Calculated properties

Formula	Space group	System	Theory	Remark	γ_surf [J m-2]
Ge1 Sc3 Te2(010) slab	Fddd	8.5 Å film	DFT-PBEsol	-	0.64
tetraberyllium boride (Be4B)	P4/nmm	(100) surface plane, 10.0 Å film	hybrid DFT (HSE06)	doubtful: it includes the strain energy of another functional's geometry	2.16
manganese (Mn)	R-3m	(10-11) surface plane, 10.6 Å film	optPBE-vdW	doubtful: it includes the strain energy of another functional's geometry	2.80
Pd4 W1(10-11) slab	R-3m	4.8 Å film	WC	doubtful: it includes the strain energy of another functional's geometry	2.18
Nb5 Se4(110) slab	I4/m	20.9 Å film	BLYP	doubtful: it includes the strain energy of another functional's geometry	0.18
Cu1 In1(10-10) slab	P6/mmm	15.3 Å film	PET-OMAD-S (machine-learned potential)	-	1.09
FePt2Zn	P4/mmm	(110) surface, 7.8 Å film	WC	doubtful: it includes the strain energy of another functional's geometry	2.28
CoPtNiAl	R3m	(11-20) surface, 6.7 Å film	EAM (force field)	-	1.95
CsCl-type PtAl(110) slab	-	8.6 Å film	DFT-PBEsol	-	1.18
Au1 In1 La3 Mg2 Pt2(010) slab	Amm2	6.6 Å film	AM05	doubtful: it includes the strain energy of another functional's geometry	1.30
D1a WNi4(101) slab	-	6.0 Å film	MEAM (force field)	-	2.03
Au3 Cu1(110) slab	Pmmm	6.1 Å film	DFT-PBEsol	-	1.28
double perovskite Ca2CrSbO6(010) slab	-	8.3 Å film	DFT (r2SCAN)	-	1.59
La3 N6 Ta2(101) slab	I4/mmm	11.9 Å film	optB88-vdW	doubtful: it includes the strain energy of another functional's geometry	1.50
Sn1 V2(100) slab	I4/mmm	8.1 Å film	r2SCAN+rVV10	doubtful: it includes the strain energy of another functional's geometry	2.31
Ga1 In3 N4(11-20) slab	R-3m	8.0 Å film	DFT (r2SCAN)	-	1.75